First-principles data

Within LDA, the cobalt platinum silicide CoPt2Si6 in No. 164 is found to have a density of states within about 0.2 eV of the Fermi energy of 0.182 states/eV per atom.

Within PBEsol, the Ag-In compound AgIn in No. 123 is found to have a density of states within about 0.2 eV of the Fermi energy of 0.331 states/eV per atom and a mean Fermi speed of 11.85 10⁵ m/s.

the Pd-Ag-Au compound Pd2AgAu in No. 225 was studied in PBE (remark: doubtful), where its density of states within about 0.2 eV of the Fermi energy equals 0.534 states/eV per atom and its mean Fermi speed equals 3.259 10⁵ m/s.

the lead mercury sulfide PbHgS2 in No. 166 (on the lattice of CdHgS2) was studied in LDA, where its density of states within about 0.2 eV of the Fermi energy equals 0.187 states/eV per atom and its mean Fermi speed equals 5.629 10⁵ m/s.

LaHg2 in P6/mmm (-1% biaxial strain in the (0001) plane) was studied in AM05, where its density of states within about 0.2 eV of the Fermi energy equals 0.797 states/eV per atom, its mean Fermi speed equals 4.845 10⁵ m/s and its mean in-plane normal stress in the tension-positive convention equals -2.102 GPa.

Within r²SCAN, a sheet of Ta3Se2S4 is found to have a density of states within about 0.2 eV of the Fermi energy of 0.748 states/eV per atom.

the titanium yttrium scandium oxide Ti2YScO6 in No. 156 was studied in r²SCAN, where its density of states within about 0.2 eV of the Fermi energy equals 0.366 states/eV per atom, its spin polarization around the Fermi energy equals 99.99 % and its maximum local spin moment equals 0.978 μ_B.

AlCNi3 in No. 221 was studied in PBE, where its density of states within about 0.2 eV of the Fermi energy equals 0.426 states/eV per atom.

Within PBEsol, Si3CGe2 in No. 119 (remark: doubtful) is found to have a density of states within about 0.2 eV of the Fermi energy of 0.083 states/eV per atom.

Within PBEsol, B2 LuAu (on the lattice of YAu) is found to have a density of states within about 0.2 eV of the Fermi energy of 0.496 states/eV per atom, a mean Fermi speed of 7.032 10⁵ m/s, a G_Hill of 34.80 GPa, a polycrystalline Young's modulus (Hill) of 91.24 GPa, an elastic constant C11 of 123.0 GPa and an elastic constant C12 of 59.06 GPa.

An atomically thin sheet of zirconium ditelluride (on the lattice of TiTe2) was studied in r²SCAN, where its density of states within about 0.2 eV of the Fermi energy equals 0.358 states/eV per atom.

Within GFN1-xTB (tight binding), the niobium platinum sulfide NbPtS4 in No. 10 is found to have a density of states within about 0.2 eV of the Fermi energy of 0.912 states/eV per atom.